First-principles data

Calculations on the reaction Ru(chd)(CO)3 → RuC9H8O3(NH2)* (in which the surface's Si-N bond parts, with what it took from the surface in brackets; Ru(chd)(CO)3 = tricarbonyl(1,3-cyclohexadiene)ruthenium) at a full inhibitor layer of acetylacetone (enol) (bound by Hacac + NH2* → C5H7O2* + NH3; 3.4 per nm²) on NH2/NH-terminated amorphous Si3N4 (4.3 NH2/nm², 4.3 NH/nm²) (at a gas pressure of 10 Pa, in a 1.16 nm² simulation cell) with transition-state theory on r2SCAN+rVV10 (remark: not checked against measurements; from a constrained structure, not a true saddle; its edge-sharing tetrahedra may be unusually reactive; one patch of a glass that a learned potential made; the slab has a lower form; with estimated vibrations) yield a lg(A/s⁻¹) for the forward reaction of the adsorbed reactant, T = 250 °C of 11.2 and a decadic logarithm of the rate coefficient in s⁻¹ for reaction out of the adsorbed state at 250 °C of -31.9.
With r2SCAN+rVV10, we obtain for Y+Nb co-substituted ZrO2 with the tetragonal P42/nmc structure (cation-site fractions: 6.25% Y, 6.25% Nb) (ε_xx = ε_yy = -2% referred to the polar phase's (001) plane, this phase's own lowest-energy orientation, one SQS realization, Zr28Y2Nb2O64) an average AIM (Bader) charge of Y of 2.26 e, an average AIM (Bader) charge of Zr of 2.70 e, an average AIM (Bader) charge of Nb of 2.84 e and an average AIM (Bader) charge of O of -1.34 e.